{"formula": "cubic InAl3P4", "sg": "P-43m, cubic", "case": "H substitutional on P (H_P), an ordered alloy, with the pure elements as reservoirs", "xc": "rev-vdW-DF2 with HSE06 band edges", "remark": "not checked against measurements", "defect formation energy at mid-gap [eV]": 2.89, "defect charge state q (EF at midgap) [e]": 0.00}
{"formula": "cubic Ga3AlP4", "sg": "P-43m, cubic", "case": "Ag substitutional on Ga (Ag_Ga), an ordered alloy, with the pure elements as reservoirs", "xc": "r2SCAN with HSE06 band edges", "remark": "not checked against measurements", "defect formation energy at mid-gap [eV]": 2.56, "defect charge state q (EF at midgap) [e]": -1}
{"formula": "orthorhombic MgZnO2", "sg": "Pmc2_1, orthorhombic", "case": "Na in an interstitial position (Na_i), an ordered alloy, with the pure elements as reservoirs", "xc": "rev-vdW-DF2 with HSE06 band edges", "remark": "a lower state may be missing; not checked against measurements", "defect formation energy at mid-gap [eV]": 0.37, "defect charge state q (EF at midgap) [e]": 1}
{"formula": "cubic MgZn3Se4", "sg": "P-43m, cubic", "case": "Ir substitutional on Zn (Ir_Zn), an ordered alloy, with the pure elements as reservoirs", "xc": "r2SCAN with HSE06 band edges", "remark": "not checked against measurements", "defect formation energy at mid-gap [eV]": 3.62, "defect charge state q (EF at midgap) [e]": 0.00}
{"formula": "cubic GaAl3P4", "sg": "P-43m, cubic", "case": "Au substitutional on Ga (Au_Ga), an ordered alloy, with the pure elements as reservoirs", "xc": "r2SCAN with HSE06 band edges", "remark": "not checked against measurements", "defect formation energy at mid-gap [eV]": 2.60, "defect charge state q (EF at midgap) [e]": -1}
{"formula": "cubic Al4Sb3As", "sg": "P-43m, cubic", "case": "C substitutional on Al (C_Al), an ordered alloy, with the pure elements as reservoirs", "xc": "rev-vdW-DF2 with HSE06 band edges", "remark": "not checked against measurements", "defect formation energy at mid-gap [eV]": 4.36, "defect charge state q (EF at midgap) [e]": 1}
{"formula": "orthorhombic Sb2Se3", "sg": "Pnma", "case": "interstitial Mg, with the pure elements as reservoirs", "xc": "HSE", "remark": "a lower state may be missing; not checked against measurements", "defect formation energy at mid-gap [eV]": -1.43, "defect charge state q (EF at midgap) [e]": 2, "formation energy E_f of the defect with charge +2 for a Fermi level at the top of the valence band [eV]": -2.87}
{"formula": "AlSb", "case": "Ag substitutional on Al (Ag_Al), with the pure elements as reservoirs", "xc": "rev-vdW-DF2 with HSE06 band edges", "remark": "not checked against measurements", "defect formation energy at mid-gap [eV]": 1.62, "defect charge state q (EF at midgap) [e]": -2}
{"formula": "zinc-blende AlP", "sg": "F-43m", "case": "Gd on Al's site, with the pure elements as reservoirs", "xc": "HSE", "remark": "the guest's 4f shell is frozen; not checked against measurements", "defect formation energy at mid-gap [eV]": 0.25, "defect charge state q (EF at midgap) [e]": 0.00, "formation energy E_f of the defect with charge +1 for a Fermi level at the top of the valence band [eV]": 0.02, "formation energy E_f of the defect with charge 0 for a Fermi level at the top of the valence band [eV]": 0.25}
{"formula": "monoclinic As2Se3", "sg": "C2/m, monoclinic", "case": "vanadium substitutional on As, on the 4i site with 6 Se neighbours at a mean 2.68 Å, in the growth that favours it most, with chemical potentials relative to the elements of -2.25 eV for V and 0 eV for As", "xc": "r2SCAN+rVV10 with HSE06 band edges", "remark": "not checked against measurements", "defect formation energy at mid-gap [eV]": 0.03}
{"formula": "CdI2-type HfS2", "case": "Pt in an interstitial position (Pt_i), with the pure elements as reservoirs", "xc": "rev-vdW-DF2 with HSE06 band edges", "remark": "a lower state may be missing; not checked against measurements", "defect formation energy at mid-gap [eV]": 0.69, "defect charge state q (EF at midgap) [e]": 0.00}
{"formula": "HfZrO4", "sg": "P-1, triclinic", "case": "Ce substitutional on Zr (Ce_Zr), an ordered alloy, with the pure elements as reservoirs", "xc": "rev-vdW-DF2 with HSE06 band edges", "remark": "not checked against measurements", "defect formation energy at mid-gap [eV]": 0.98, "defect charge state q (EF at midgap) [e]": 0.00}
{"formula": "Zn4SeS3", "sg": "P-43m", "case": "Bi on Zn's site, an ordered alloy, with the pure elements as reservoirs", "xc": "HSE", "remark": "not checked against measurements", "defect formation energy at mid-gap [eV]": 2.88, "defect charge state q (EF at midgap) [e]": 1, "formation energy E_f of the defect with charge +1 for a Fermi level at the top of the valence band [eV]": 1.37, "formation energy E_f of the defect with charge 0 for a Fermi level at the top of the valence band [eV]": 3.61, "formation energy E_f of the defect with charge -1 for a Fermi level at the top of the valence band [eV]": 6.40}
{"formula": "cubic Al8SbAs7", "sg": "F-43m, cubic", "case": "Gd substitutional on Al (Gd_Al), an ordered alloy, on the 16e site with 4 As neighbours at a mean 2.48 Å, with the pure elements as reservoirs", "xc": "rev-vdW-DF2 with HSE06 band edges", "remark": "the guest's 4f shell is frozen; not checked against measurements", "defect formation energy at mid-gap [eV]": -0.05, "defect charge state q (EF at midgap) [e]": 0.00}
{"formula": "cubic MgZn7Se8", "sg": "F-43m, cubic", "case": "Li in an interstitial position (Li_i), an ordered alloy, with the pure elements as reservoirs", "xc": "HSE", "remark": "a lower state may be missing; not checked against measurements", "defect formation energy at mid-gap [eV]": -1.14, "defect charge state q (EF at midgap) [e]": 1, "formation energy E_f of the defect with charge +1 for a Fermi level at the top of the valence band [eV]": -2.39}
{"formula": "GaSb", "case": "Li in an interstitial position (Li_i), with the pure elements as reservoirs", "xc": "r2SCAN+rVV10 with HSE06 band edges", "remark": "an unsure finite-size correction; a lower state may be missing; not checked against measurements", "defect formation energy at mid-gap [eV]": -0.41, "defect charge state q (EF at midgap) [e]": 1}
{"formula": "cubic Ga7AlAs8", "sg": "F-43m, cubic", "case": "Li substitutional on Ga (Li_Ga), an ordered alloy, on the 24g site with 4 As neighbours at a mean 2.46 Å, with the pure elements as reservoirs", "xc": "r2SCAN with HSE06 band edges", "remark": "not checked against measurements", "defect formation energy at mid-gap [eV]": 0.75, "defect charge state q (EF at midgap) [e]": -2}
{"formula": "monoclinic BiSbTe3", "sg": "P2/m, monoclinic", "case": "Nb substitutional on Bi (Nb_Bi), an ordered alloy, with the pure elements as reservoirs", "xc": "r2SCAN+rVV10 with HSE06 band edges", "remark": "an unsure finite-size correction; not checked against measurements", "defect formation energy at mid-gap [eV]": 0.15, "defect charge state q (EF at midgap) [e]": 1}
{"formula": "rutile GeO2", "case": "Mo in an interstitial position (Mo_i), with the pure elements as reservoirs", "xc": "rev-vdW-DF2 with HSE06 band edges", "remark": "a lower state may be missing; an unsure finite-size correction; not checked against measurements", "defect formation energy at mid-gap [eV]": 3.55, "defect charge state q (EF at midgap) [e]": 3}
{"formula": "tetragonal HfSiO4", "sg": "I4_1/amd, tetragonal", "case": "Mn in an interstitial position (Mn_i), with the pure elements as reservoirs", "xc": "HSE", "remark": "a lower state may be missing; a hybrid suits this metal reservoir poorly; not checked against measurements", "defect formation energy at mid-gap [eV]": 2.50, "defect charge state q (EF at midgap) [e]": 2, "formation energy E_f of the defect with charge +4 for a Fermi level at the top of the valence band [eV]": -7.24, "formation energy E_f of the defect with charge +3 for a Fermi level at the top of the valence band [eV]": -6.60, "formation energy E_f of the defect with charge +2 for a Fermi level at the top of the valence band [eV]": -4.75, "formation energy E_f of the defect with charge +1 for a Fermi level at the top of the valence band [eV]": -0.38}
{"formula": "CdTe", "case": "Mg substitutional on Cd (Mg_Cd), with the pure elements as reservoirs", "xc": "HSE", "remark": "not checked against measurements", "defect formation energy at mid-gap [eV]": -0.90, "defect charge state q (EF at midgap) [e]": 0.00, "formation energy E_f of the defect with charge 0 for a Fermi level at the top of the valence band [eV]": -0.90}
{"formula": "orthorhombic SrBi2Ta2O9", "sg": "Cmc2_1, orthorhombic", "case": "B substitutional on Ta (B_Ta), with the pure elements as reservoirs", "xc": "rev-vdW-DF2 with HSE06 band edges", "remark": "not checked against measurements", "defect formation energy at mid-gap [eV]": 5.51, "defect charge state q (EF at midgap) [e]": -2}
{"formula": "rhombohedral Sb2Te3", "case": "Ni substitutional on Sb (Ni_Sb), with the pure elements as reservoirs", "xc": "rev-vdW-DF2 with HSE06 band edges", "remark": "an unsure finite-size correction; not checked against measurements", "defect formation energy at mid-gap [eV]": 0.65, "defect charge state q (EF at midgap) [e]": -1}
{"formula": "B20 RuSi", "case": "Mn in an interstitial position (Mn_i), with the pure elements as reservoirs", "xc": "HSE", "remark": "an unsure finite-size correction; a lower state may be missing; a hybrid suits this metal reservoir poorly; not checked against measurements", "defect formation energy at mid-gap [eV]": 4.91, "defect charge state q (EF at midgap) [e]": 0.00, "formation energy E_f of the defect with charge +2 for a Fermi level at the top of the valence band [eV]": 4.32, "formation energy E_f of the defect with charge +1 for a Fermi level at the top of the valence band [eV]": 4.60, "formation energy E_f of the defect with charge 0 for a Fermi level at the top of the valence band [eV]": 4.91, "formation energy E_f of the defect with charge -1 for a Fermi level at the top of the valence band [eV]": 5.54}